First-principles data

crystal & symmetry & system & functional & remark & result \\
\hline
hexagonal intermetallic Co$_3$Pd & #187 & - & MACE-MPA-0 (machine-learned potential) & - & volume per atom 12.2 Å3/atom \\
monoclinic copper cadmium zinc oxide CuCd$_3$Zn$_4$O$_8$ & #8 & - & MACE-MPA-0 (machine-learned potential) & - & volume per atom 13.9 Å3/atom \\
hexagonal strontium hafnium oxide SrHfO$_3$ & #194 & at the lattice parameters of SrTiO$_3$ & r2SCAN & - & orientationally averaged effective hole mass (harmonic average) 1.125 m0 \\
Cd3In2SiO8 & Cm & - & PBE & - & ΔH$_f$ -1.33 eV atom⁻¹ \\
orthorhombic lead ruthenium selenide PbRuSe$_4$ & #65 & - & r2SCAN & - & net magnetization 0.00 Bohr magnetons per atom \\
orthorhombic barium strontium titanium oxide BaSrTi$_2$O$_6$ & #38 & -3% (001) biaxial strain & PBE & doubtful & orientationally averaged effective hole mass (harmonic average) 1.361 m0 \\
tetragonal intermetallic Fe$_2$CoNi & #99 & - & revTPSS & - & density of states within about 0.4 eV of the Fermi energy 0.957 states/eV per atom; near-E$_F$ spin polarization -67.90 %; maximum local spin moment 2.744 μ_B \\
AgSbOSe & P3m1 & - & PBEsol & - & volume per atom 19.8 Å3/atom \\
Al$_2$SeS & - & 2D slab, at the lattice parameters of Ga$_2$SeS & r2SCAN & - & lowest optical phonon frequency at Γ (imaginary shown as negative) 77.23 cm-1 \\
trigonal WSi$_2$C$_3$ & #156 & - & PBEsol & - & ΔH$_f$ 0.12 eV atom⁻¹ \\
orthorhombic Ga$_2$In$_6$Te$_7$S & #38 & +2% uniaxial strain parallel to [100] & PBEsol & - & volume per atom 29.5 Å3/atom \\
BaCa2Bi2 & P-3m1 & - & PBE & - & orientationally averaged effective hole mass (harmonic average) 0.354 m0 \\